First-principles data

Crystal, System, Theory, Result
gaseous S(O)H⁻, "singlet, anion of: hydridooxosulfur", ωB97X-D3(BJ), vibrational zero-point energy 0.268 eV
gaseous Mo(CO)5(OH2)⁻, "doublet, in loosely held pieces, anion of: aquapentacarbonylmolybdenum", ωB97X-D3(BJ), vibrational zero-point energy 1.716 eV
gaseous HfCl2Br2, name: dibromodichlorohafnium, ωB97X-D3(BJ), vibrational zero-point energy 0.111 eV; min. harmonic vib. freq. 67 1/cm; largest harmonic wavenumber 404 1/cm
gaseous GaBr3(CO)⁻, "doublet, anion of: tribromo(carbonyl)gallium", ωB97X-D3(BJ), vibrational zero-point energy 0.244 eV; min. harmonic vib. freq. 42 1/cm; largest harmonic wavenumber 1900 1/cm